First-principles data

MACE-MPA-0 (machine-learned potential) predicts that a Mn dopant on a Ti site in cubic NTi₃Zn₃ in No. 227 (1 out of 12) has a substitution energy of 1.35 eV. r2SCAN meta-GGA predicts that a Cd dopant on an Ag site in chalcopyrite silver gallium diselenide (1 out of 10) has a lattice constant a of 6.021 Å, a lattice constant c of 11.12 Å, a mean distance from the doped site to its 4 nearest neighbours of 2.681 Å and a change in volume per atom of 1.304 %. DFT-LDA predicts that a (311)-oriented CaF2-type nickel disilicide surface (t_film = 19.5 Å) (remark: doubtful: it includes the strain energy of another functional's geometry) has a surface energy of 1.61 J/m2. r2SCAN meta-GGA predicts that PbGe2Se3 in Cmcm (remark: doubtful: the cell and its end members may not have kept one structure) has an energy of mixing from PbSe and GeSe in the P63/mmc structure of 21.10 meV/atom. DFT (PBEsol) gives neutral F in an interstitial position in rhombohedral yttrium orthoscandate (YScO₃) in No. 148 (40-site supercell) a net spin moment of the cell of 1 μB and a largest spin moment on one atom of 0.594 μB. PET-OMAD-S (machine-learned potential) predicts that a Se dopant on an As site in tetragonal AsIn₂P in No. 123 (1 out of 8) has a substitution energy of -0.97 eV. r2SCAN meta-GGA predicts that a (112̄0)-oriented surface of rhombohedral strontium zincate (SrZnO₂) in No. 166 (t_film = 7.6 Å) has an ionization potential of 4.79 eV. r²SCAN+SOC predicts that a Te dopant on a Cl site in tetragonal ClCs₂I₅Nb in No. 107 (1 out of 4) has a density of states within about 0.4 eV of the Fermi level of 0.645 states/eV per atom. PBE0 predicts that Ga2Al3As3Sb2 in Imm2 has a calculated widest gap near the Fermi level of 2.004 eV and a calculated gap between filled and empty levels of 2.004 eV. PET-OMat-S (machine-learned potential) gives a neutral La vacancy (7-fold site) in triclinic InLa₃Sn₃ in No. 2 (vs. pure elements, 28 atoms/cell) a formation energy of 2.62 eV. r2SCAN meta-GGA predicts that tetragonal KTe₂Tl in No. 140 has a lattice constant a of 8.735 Å and a lattice constant c of 7.508 Å. r²SCAN+D3(BJ)-ATM gives monoclinic Ga₅Ru₂Sr in No. 12 a density of states within about 0.4 eV of the Fermi level of 0.497 states/eV per atom.